DFT results

Crystal; Symmetry; System; Theory; RMS displacement of Ba along one axis at 298 K (r2SCAN) [Å]
BaHgSbH; P3m1; element: Ba; r²SCAN, harmonic; 0.120
Rb-Ba-Bi compound RbBaBi; Pnma; element: Ba; r²SCAN, harmonic; 0.154